Simulation summary

formula	symmetry	case	functional	remark	result
beta-silicon nitride	-	Rh$_\text{Si}$, μ$_{i}$ = μ$_{i}$(pure element) for every species	HSE	an unsure finite-size correction; a hybrid suits this metal reservoir poorly; not checked against measurements	E$_{f}$(q = -5, E$_{F}$ = E$_{VBM}$) 27.64 eV
wurtzite zinc oxide	-	As$_\text{O}$, at the chemical-potential limit giving the lowest formation energy, Δμ(As) = -0.22 eV, Δμ(O) = -3.06 eV (elemental references)	r²SCAN with HSE06 band edges	an unsure finite-size correction; not checked against measurements	E$_{f}$(q = +3, E$_{F}$ = E$_{VBM}$) -0.51 eV
wurtzite gallium nitride	#186	Ge$_\text{Ga}$, at the chemical-potential limit giving the lowest formation energy, Δμ(Ge) = 0 eV, Δμ(Ga) = -0.27 eV (elemental references)	r²SCAN with HSE06 band edges	not checked against measurements	E$_{f}$(q = +1, E$_{F}$ = E$_{VBM}$) -1.42 eV; formation energy (E$_{F}$ = E$_{g}$/2) 0.19 eV
sinoite (disilicon dinitride oxide)	-	Cl$_\text{N}$, at the chemical-potential limit giving the lowest formation energy, Δμ(Cl) = -1.8 eV, Δμ(N) = -2.3 eV (elemental references)	r²SCAN with HSE06 band edges	not converged with the cell's size; an unsure finite-size correction; not checked against measurements	E$_{f}$(q = -3, E$_{F}$ = E$_{VBM}$) 20.70 eV
HfSiO4	I41/amd	Ti on Hf's site, in the growth that favours it most, with chemical potentials relative to the elements of -7.8 eV for Ti and -9.45 eV for Hf	r²SCAN with HSE06 band edges	not checked against measurements	E$_{f}$(q = 0, E$_{F}$ = E$_{VBM}$) 0.99 eV; E$_{f}$(q = -1, E$_{F}$ = E$_{VBM}$) 5.16 eV; E$_{f}$(q = -2, E$_{F}$ = E$_{VBM}$) 11.48 eV; formation energy (E$_{F}$ = E$_{g}$/2) 0.99 eV
macedonite (lead titanate)	-	As$_\text{Ti}$, at the chemical-potential limit giving the lowest formation energy, Δμ(As) = -0.43 eV, Δμ(Ti) = -6.09 eV (elemental references)	r²SCAN with HSE06 band edges	not checked against measurements	E$_{f}$(q = +1, E$_{F}$ = E$_{VBM}$) -0.43 eV; E$_{f}$(q = 0, E$_{F}$ = E$_{VBM}$) 1.76 eV; E$_{f}$(q = -1, E$_{F}$ = E$_{VBM}$) 3.34 eV; formation energy (E$_{F}$ = E$_{g}$/2) 1.10 eV
zinc-blende CdS	F-43m	interstitial N, in the growth that favours it most, with chemical potentials relative to the elements of -1.03 eV for N	r²SCAN with HSE06 band edges	a lower state may be missing; an unsure finite-size correction; not checked against measurements	E$_{f}$(q = +3, E$_{F}$ = E$_{VBM}$) 3.53 eV
HZO	#65	As$_\text{O}$, 4g site, 1 × Hf + 2 × Zr at avg. 2.10 Å, most favorable growth limit for this defect, Δμ(As) = 0 eV, Δμ(O) = -4.18 eV vs. the elements	r²SCAN with HSE06 band edges	an unsure finite-size correction; the host itself is unstable; the chemical potentials are unsure; not checked against measurements	E$_{f}$(q = +5, E$_{F}$ = E$_{VBM}$) -9.89 eV
rhombohedral YOF	R-3m	interstitial As, in the growth that favours it most, with chemical potentials relative to the elements of 0 eV for As	r²SCAN with HSE06 band edges	a lower state may be missing; the guest may have taken a host atom's site; not checked against measurements	E$_{f}$(q = -3, E$_{F}$ = E$_{VBM}$) 19.30 eV
molybdenite (molybdenum disulfide)	#194	P$_\text{S}$, at the chemical-potential limit giving the lowest formation energy, Δμ(P) = -0.28 eV, Δμ(S) = -0.91 eV (elemental references)	r²SCAN+rVV10 with HSE06 band edges	not checked against measurements	E$_{f}$(q = -1, E$_{F}$ = E$_{VBM}$) 1.39 eV; formation energy (E$_{F}$ = E$_{g}$/2) 0.65 eV
YAG (Y3Al5O12)	Ia-3d	W on Al's site, on the 16a site with 6 O neighbours at a mean 1.92 Å, in the growth that favours it most, with chemical potentials relative to the elements of 0 eV for W and -3.39 eV for Al	r²SCAN with HSE06 band edges	not checked against measurements	E$_{f}$(q = +2, E$_{F}$ = E$_{VBM}$) -5.47 eV; E$_{f}$(q = +1, E$_{F}$ = E$_{VBM}$) -2.04 eV; E$_{f}$(q = 0, E$_{F}$ = E$_{VBM}$) 2.31 eV; E$_{f}$(q = -1, E$_{F}$ = E$_{VBM}$) 8.28 eV; formation energy (E$_{F}$ = E$_{g}$/2) 0.78 eV
Pb2ZrTiO6	R3m	Ga on Ti's site, in the growth that favours it most, with chemical potentials relative to the elements of -3.57 eV for Ga and -8.05 eV for Ti	r²SCAN with HSE06 band edges	not checked against measurements	E$_{f}$(q = +1, E$_{F}$ = E$_{VBM}$) 1.82 eV; E$_{f}$(q = -1, E$_{F}$ = E$_{VBM}$) 1.85 eV; formation energy (E$_{F}$ = E$_{g}$/2) -0.09 eV
rhombohedral GeTe	-	Gd on Ge's site, in the growth that favours it most, with chemical potentials relative to the elements of -4.21 eV for Gd and 0 eV for Ge	r²SCAN+rVV10 with HSE06 band edges	the guest's 4f shell is frozen; not checked against measurements	E$_{f}$(q = +1, E$_{F}$ = E$_{VBM}$) 0.86 eV; E$_{f}$(q = -1, E$_{F}$ = E$_{VBM}$) 2.68 eV; formation energy (E$_{F}$ = E$_{g}$/2) 1.22 eV
ZB indium arsenide	-	Sr$_\text{In}$, at the chemical-potential limit giving the lowest formation energy, Δμ(Sr) = -2.61 eV, Δμ(In) = -0.61 eV (elemental references)	r²SCAN+rVV10 with HSE06 band edges	not converged with the cell's size; not checked against measurements	E$_{f}$(q = +1, E$_{F}$ = E$_{VBM}$) 2.39 eV
sapphire (alumina)	-	Pd$_\text{Al}$, at the chemical-potential limit giving the lowest formation energy, Δμ(Pd) = -0.09 eV, Δμ(Al) = -6.62 eV (elemental references)	r²SCAN with HSE06 band edges	an unsure finite-size correction; not checked against measurements	E$_{f}$(q = -3, E$_{F}$ = E$_{VBM}$) 18.68 eV
AsGeSe	#52	N$_\text{i}$, dopant-favourable growth limit, μ_N − μ_N(elemental) = -1.03 eV	r²SCAN+rVV10 with HSE06 band edges	a lower state may be missing; the defect may not keep this charge in a larger cell; not checked against measurements	E$_{f}$(q = -2, E$_{F}$ = E$_{VBM}$) 6.97 eV
BN	F-43m	Mo on B's site, in the growth that favours it most, with chemical potentials relative to the elements of 0 eV for Mo and -1.54 eV for B	r²SCAN with HSE06 band edges	not converged with the cell's size; an unsure finite-size correction; not checked against measurements	E$_{f}$(q = +3, E$_{F}$ = E$_{VBM}$) 5.36 eV; E$_{f}$(q = +2, E$_{F}$ = E$_{VBM}$) 5.15 eV
CuAu-ordered AlAs$_{2}$Ga	-	Er$_\text{Al}$, atomically ordered alloy, growth limit most favourable to defect formation, erbium and aluminum chemical potentials of -2.62 and -0.34 eV, respectively, measured from the elements	r²SCAN with HSE06 band edges	the defect may not keep this charge in a larger cell; the guest's 4f shell is frozen; not checked against measurements	E$_{f}$(q = -1, E$_{F}$ = E$_{VBM}$) 4.56 eV
wurtzite BeO	P63mc	Ti on Be's site, in the growth that favours it most, with chemical potentials relative to the elements of -0.35 eV for Ti and -0.67 eV for Be	r²SCAN with HSE06 band edges	an unsure finite-size correction; not checked against measurements	E$_{f}$(q = -3, E$_{F}$ = E$_{VBM}$) 30.55 eV; E$_{f}$(q = -4, E$_{F}$ = E$_{VBM}$) 39.65 eV
wurtzite aluminum nitride	#186	Si$_\text{Al}$, at the chemical-potential limit giving the lowest formation energy, Δμ(Si) = 0 eV, Δμ(Al) = -1.02 eV (elemental references)	r²SCAN with HSE06 band edges + a hydrogenic model with r²SCAN's band mass	not checked against measurements	E$_{f}$(q = 0, E$_{F}$ = E$_{VBM}$) 2.42 eV
ZrO2	Pca21	interstitial Na, in the growth that favours it most, with chemical potentials relative to the elements of -0.15 eV for Na	r²SCAN with HSE06 band edges	a lower state may be missing; not checked against measurements	E$_{f}$(q = +1, E$_{F}$ = E$_{VBM}$) -0.82 eV; formation energy (E$_{F}$ = E$_{g}$/2) 1.93 eV
rutile germanium dioxide	#136	Sb$_\text{Ge}$, at the chemical-potential limit giving the lowest formation energy, Δμ(Sb) = -0.57 eV, Δμ(Ge) = -1.53 eV (elemental references)	r²SCAN with HSE06 band edges	not checked against measurements	E$_{f}$(q = +1, E$_{F}$ = E$_{VBM}$) -1.96 eV; formation energy (E$_{F}$ = E$_{g}$/2) -0.08 eV
As2Se3	C2/m	interstitial Na, in the growth that favours it most, with chemical potentials relative to the elements of -2.15 eV for Na	r²SCAN+rVV10 with HSE06 band edges	a lower state may be missing; not checked against measurements	E$_{f}$(q = +1, E$_{F}$ = E$_{VBM}$) 0.16 eV; formation energy (E$_{F}$ = E$_{g}$/2) 0.69 eV
GeSi3	P-4m2	Mn on Si's site, an ordered alloy, on the 2g site with 2 Si + 2 Ge neighbours at a mean 2.38 Å, in the growth that favours it most, with chemical potentials relative to the elements of -0.83 eV for Mn and 0 eV for Si	r²SCAN with HSE06 band edges	the defect may not keep this charge in a larger cell; not checked against measurements	E$_{f}$(q = -2, E$_{F}$ = E$_{VBM}$) 4.60 eV
1T-hafnium disulfide	-	P$_\text{i}$, μ$_{i}$ = μ$_{i}$(pure element) for every species	HSE	a lower state may be missing; not checked against measurements	E$_{f}$(q = -1, E$_{F}$ = E$_{VBM}$) 4.45 eV
beta-gallium oxide	-	P$_\text{O}$, Wyckoff letter i, multiplicity 4, first shell of 3 Ga, mean neighbour distance 1.87 Å, atoms exchanged with the pure elements	HSE	an unsure finite-size correction; not checked against measurements	E$_{f}$(q = +5, E$_{F}$ = E$_{VBM}$) -5.33 eV
magnesium oxide	#225	Pd$_\text{i}$, dopant-favourable growth limit, μ_Pd − μ_Pd(elemental) = 0 eV	r²SCAN with HSE06 band edges	a lower state may be missing; the defect may not keep this charge in a larger cell; an unsure finite-size correction; not checked against measurements	E$_{f}$(q = +4, E$_{F}$ = E$_{VBM}$) 4.41 eV
inverse spinel zinc orthostannate	#91	Sb$_\text{Zn}$, Wyckoff 4c, CN = 4 (O), d$_{avg}$ = 1.99 Å, growth conditions minimizing the formation energy, with μ_Sb − μ_Sb(element) = 0 eV and μ_Zn − μ_Zn(element) = -0.92 eV	r²SCAN with HSE06 band edges	an unsure finite-size correction; not checked against measurements	E$_{f}$(q = +3, E$_{F}$ = E$_{VBM}$) -4.71 eV; formation energy (E$_{F}$ = E$_{g}$/2) 0.19 eV
cubic ceria	-	Ti$_\text{i}$, dopant-favourable growth limit, μ_Ti − μ_Ti(elemental) = -3.72 eV	r²SCAN with HSE06 band edges	a lower state may be missing; not checked against measurements	E$_{f}$(q = +4, E$_{F}$ = E$_{VBM}$) -7.01 eV; E$_{f}$(q = +3, E$_{F}$ = E$_{VBM}$) -4.81 eV; E$_{f}$(q = +2, E$_{F}$ = E$_{VBM}$) -2.84 eV; formation energy (E$_{F}$ = E$_{g}$/2) 0.25 eV
cubic BAs	F-43m	Sb on B's site, in the growth that favours it most, with chemical potentials relative to the elements of 0 eV for Sb and -0.24 eV for B	r²SCAN with HSE06 band edges	not converged with the cell's size; not checked against measurements	E$_{f}$(q = +1, E$_{F}$ = E$_{VBM}$) 4.37 eV; E$_{f}$(q = 0, E$_{F}$ = E$_{VBM}$) 5.78 eV
Al$_{7}$BN$_{8}$	#8	Ta$_\text{Al}$, ordered alloy, Wyckoff position 4b coordinated by 4 N atoms at 1.90 Å on average, in the growth limit that minimizes the defect formation energy, with Ta and Al chemical potentials of -0.86 and -1.42 eV referenced to the pure elements	r²SCAN with HSE06 band edges	the host itself is unstable; the chemical potentials are unsure; not checked against measurements	E$_{f}$(q = +2, E$_{F}$ = E$_{VBM}$) -3.82 eV; E$_{f}$(q = +1, E$_{F}$ = E$_{VBM}$) -0.55 eV; E$_{f}$(q = 0, E$_{F}$ = E$_{VBM}$) 3.07 eV; E$_{f}$(q = -1, E$_{F}$ = E$_{VBM}$) 7.33 eV; E$_{f}$(q = -2, E$_{F}$ = E$_{VBM}$) 12.42 eV; E$_{f}$(q = -3, E$_{F}$ = E$_{VBM}$) 17.37 eV
GaAl7N8	Cm	interstitial Ta, an ordered alloy, in the growth that favours it most, with chemical potentials relative to the elements of -1.4 eV for Ta	r²SCAN with HSE06 band edges	a lower state may be missing; not checked against measurements	E$_{f}$(q = +2, E$_{F}$ = E$_{VBM}$) 5.78 eV; E$_{f}$(q = +1, E$_{F}$ = E$_{VBM}$) 8.71 eV; E$_{f}$(q = -2, E$_{F}$ = E$_{VBM}$) 21.85 eV; E$_{f}$(q = -3, E$_{F}$ = E$_{VBM}$) 27.45 eV